## the gas-phase dissociative electron attachment e⁻ + Cu(O2CH) → Cu⁻ + O2CH
ωB97M-V//ωB97X-D3(BJ) results
remark: not checked against measurements
0 K thermochemical threshold energy: 2.60 eV

## fluorinated α-Al₂O₃ (0001) surface, bridging F density 15.3 nm⁻², following replacement of 0.7 O nm⁻² at 2 F per O, in-plane supercell area: 1.37 nm2
r2SCAN+rVV10 results
remark: a rebuilt layer, which a real surface needn't reach; from a provisional projection
mean ICOHP of the intact back bonds to F before the modification (lifted surface Al bonded to 1 F of the added atoms): -5.74 eV
mean ICOHP of the intact back bonds to F after the modification (lifted surface Al bonded to 1 F of the added atoms): -6.01 eV

## gas-phase dissociation SiCl2(NHMe2) → SiCl2 + HNMe2
CCSD(T)//ωB97X-D3(BJ) results
remark: not checked against measurements
0 K bond dissociation energy: 1.22 eV

## the aqueous conversion of [Y(H3SiO4)(H2O)7]²⁺ (dodecahedral, singlet, ligand bound by 1 O, protonated at O ×3) to [Y(H3SiO4)(H2O)6]²⁺ (capped trigonal prismatic, singlet, ligand bound by 1 O, protonated at O ×3), balanced by liquid water; ligand, in any protonation state: silicate
ωB97M-V/SMD//B3LYP-D4 with no outer waters results
remark: not checked against measurements
standard-state Gibbs free energy change (25 °C): 7.5 kJ mol⁻¹

## electron-induced loss of a singly charged hydrogen cation from gas-phase ZnHBr leaving neutral ZnBr and 2 free electrons
r2SCAN-D4//ωB97X-D3(BJ) results
remark: not checked against measurements
0 K thermochemical threshold energy: 16.88 eV

## gaseous B(NH3), name: ammineboron
ωB97M-V//ωB97X-D3(BJ) results
B 2p component of the MO emptied upon vertical ionization: 91 %
residual weight of the vertically ionized orbital after projecting out the occupied free-atom shells: 6 %
rms radius of the orbital vacated by ionization without geometry relaxation: 1.5 angstrom

## V_O in amorphous In-Ga-Zn-O (In:Ga:Zn = 2:3:1 at. ratio), averaged over 4 sites, each O site surrounded by 2 In + 2 Ga, Fermi level at the conduction band minimum, referenced to ½O₂
HSE results
remark: a learned potential made the glass; not checked against measurements; some of its traps are shallow in r2SCAN, and may ionise in a larger cell
energy of formation for charge state 0: 4.08 eV

## Cu(111) (clean surface), reaction HfCp(NMe2)3 → Hf(C5H5)(NMe2)2* + NMe2* (HfCp(NMe2)3 = (cyclopentadienyl)tris(dimethylamido)hafnium) at a full inhibitor layer of butyl(dimethylamino)dimethylsilane (bound by SiMe2(nBu)(NMe2) → SiC8H20N* + ½ H2; 1.3 per nm²), 1.48 nm² surface unit cell, gas-phase pressure of 10 Pa
transition-state theory on r2SCAN+rVV10 results
remark: not checked against measurements; the inhibitors move aside, over an unknown barrier; with estimated vibrations
log10(ν / s⁻¹) of the reaction out of the adsorbed state at 250 °C: 9.8
log10(k/s⁻¹) from the adsorbed state at 250 °C: -4.9

## wurtzite Al0.83Sc0.17N with In on 12.5% of the cation sites, stress-free, one quasi-random Al34Sc8In6N48 cell, single domain
GGA-PBEsol results
remark: the same calculation in r2SCAN+rVV10 missed its lab check
piezoelectric strain constant d33: 11.2 pm/V
piezoelectric strain constant d31: -4.5 pm/V
piezoelectric strain constant d15: -3.8 pm/V
substrate-clamped piezoelectric response d33,f along c: 7.03 pm/V

## gas-phase dissociation THF → C4H7O (SMILES [CH]1CCCO1) + H, parent molecule: tetrahydrofuran
r2SCAN-D4//ωB97X-D3(BJ) results
remark: not checked against measurements
0 K bond dissociation energy: 3.71 eV

## reaction SiH₂OH* → SiH₂* + OH* on Ru/Si-terminated CsCl-type RuSi(110)
harmonic transition-state theory on optB88-vdW//rev-vdW-DF2 results
remark: the same calculation in rev-vdW-DF2 missed its lab check on barriers; the saddle is mainly another motion than the bond's breaking
base-10 logarithm of the forward reaction rate constant in s⁻¹ at 200 °C: 0.7
base-10 logarithm of the forward reaction rate constant in s⁻¹ at 300 °C: 2.9
base-10 logarithm of the forward reaction rate constant in s⁻¹ at 400 °C: 4.4
log10 of the reverse rate constant in s⁻¹ at 300 °C, per site at unit coverages: 9.0

## gas-phase reaction Zn(C2H5)(acac) → ZnH(acac) + C2H4, acac: acetylacetonate
r2SCAN+rVV10//PBE0-D3(BJ) results
remark: the same calculation in ωB97M-V missed its lab check on main-group barriers
transition-state enthalpy relative to reactants at 298 K, one step: 181.6 kJ mol⁻¹

## scission of the B–O bond in the borosilicate glass model cluster B(OH)₂-OSi(OH)₃ by aqueous H₂PO₄⁻, 3 added explicit waters, c(etchant) = 1 mol/L, along the associative path
PBE0-D3(BJ)/SMD//B3LYP-D4 results
remark: this method missed its lab check
Gibbs free energy barrier at 25 °C (largest rise from the reactants or any preceding minimum): 45.9 kJ mol⁻¹
log10 of the Eyring rate constant per bond (s⁻¹) at 25 °C and 1 M etchant: 4.7

## Al₃Nb in I4/mmm, Ti_Al defect, Al sublattice 4d, Strukturbericht D0_22
LAK + defect scattering theory results
remark: not checked against measurements; only the initial slope, as a whole at.% may add far less; may not be converged with the cell's size
isotropic average of the dilute-limit defect resistivity per at.%: 52.3 μΩ cm per at.%

## O₂ adsorbed on the bare (111) facet of Ir, adsorbed as the whole molecule, 0.98 per square nanometre
r2SCAN+rVV10 results
surface distortion energy: 0.24 eV
molecular deformation energy on adsorption: 0.88 eV
adsorbate-surface interaction energy E_int at the adsorbed geometry: -2.48 eV
E_ads,nl (nonlocal dispersion part of the adsorption energy): -0.19 eV
change in vibrational zero-point energy (ZPE) due to adsorption: 0.05 eV
maximum harmonic frequency of the adsorbate: 778 1/cm

## Cu₂O(100) with 5.6 bridging OH per 100 Å² (model for the native oxide on copper), reaction Ru(EtCp)2 → C14H17Ru* + H* (by C-H scission, and then H2O leaves to the gas, taking the surface's OH with it; Ru(EtCp)2 = bis(ethylcyclopentadienyl)ruthenium), 1.43 nm² periodic slab model
r2SCAN+rVV10 results
remark: not checked against measurements
reaction energy to the adsorbed products relative to the separated reactants (annealed surface): -1.06 eV
reaction energy including product desorption, relative to the separated reactants, with the surface annealed: -0.49 eV
ΔE_des (gaseous product): 0.57 eV

## non-crystalline Ga₂O₃, Ga atom (neighbours O at 1.86, 1.92, 1.93 and 2.07 Å; H at 1.62 Å; nearest metal Ga at 2.95 Å; 1.62 Å from the defect) at an O vacancy holding one H (charge +1; as H on metal; the missing O was bonded to 3 Ga; nearest metals Ga at 1.7 Å, Ga at 2.0 Å, Ga at 2.0 Å, Ga at 2.9 Å and Ga at 3.1 Å)
LAK on r2SCAN geometries results
remark: such values missed their lab check; a learned potential made the glass
⁷¹Ga QCC (C_Q): -13.5 MHz
quadrupole asymmetry parameter η: 0.43

## amorphous SiO₂ with 4.1 OH/nm², tetrakis(dimethylamido)molybdenum adsorbed on a full inhibitor layer of acetic acid (bound by AcOH + OH* → C2H3O2* + H2O; 3.4 per nm²), 1.45 nm² surface unit cell, gas-phase pressure of 10 Pa
transition-state theory on HSE06-D3(BJ)//r2SCAN+rVV10 results
remark: not checked against measurements; one patch of a glass that a learned potential made; the slab has a lower form; with estimated vibrations
log₁₀ of the equilibrium fractional surface coverage of the undissociated molecule at 250 °C, reactions excluded: -14.0

## Br atom loss from gaseous BBrI to form BI
B2GP-PLYP-D3(BJ)//ωB97X-D3(BJ) results
remark: not checked against measurements
0 K bond dissociation energy: 3.03 eV

## free pair of neutral zinc and rhenium atoms, lowest electronic state located, positive if the negative end points away from Re
scalar-relativistic r2SCAN results
net electric dipole at a pair distance of 2.4 Å: 0.54 D
net electric dipole at a pair distance of 2.6 Å: -0.98 D

## the aqueous cleavage of the Si-N bond of Si(NHSiH3)3-NH2 (a cluster model of silicon nitride) by water (helped by F⁻), 3 further explicit waters, etchant at 1 mol/L, associative path
ωB97M-V/C-PCM//B3LYP-D4 results
remark: this method missed its lab check; ωB97M-V's Si-N barriers are far below those from measured etch rates
Gibbs free energy barrier at 25 °C (largest rise from the reactants or any preceding minimum): 109.1 kJ mol⁻¹
log10 of the Eyring rate constant per bond (s⁻¹) at 25 °C and 1 M etchant: -6.3

## elementary step SiCl₂F* → SiClF* + Cl* on the Ni-terminated (100) surface of δ-Ni₂Si (axes b < a < c)
r2SCAN+rVV10//rev-vdW-DF2 results
remark: not checked against measurements
reaction energy at infinite separation of the adsorbed species: -0.36 eV

## Si substituting for Ni at the coincidence interface of Pnma NiSi(010) with Ta-terminated WC-type TaN(0001), one antisite atom per 1.42 nm², 5:19 coincidence of surface cells, 7.4° rotation, TaN strained by 3.5% and -3%
GGA-PBEsol results
remark: the same calculation in r2SCAN missed its lab check; an idealized interface, with no sites tried inside the TaN; a lower, rearranged form on a fracture surface isn't counted; the conductor would break within itself first
Rice–Wang change in the work of separation per antisite atom on the NiSi fracture surface (negative if embrittling): -0.31 eV

## the reaction Ru(CH2CHCH2)2(cod)* + O* → Ru(CH2CHCH2)(CH2CCH2)(cod)* + OH* on Ru(0001), cod: 1,5-cyclooctadiene
harmonic transition-state theory on rev-vdW-DF2 results
remark: this method missed its lab check on barriers; a bond is so stretched that an adsorbate may be little more than its pieces
log10 of the reverse rate constant in s⁻¹ at 300 °C, per site at unit coverages: -11.6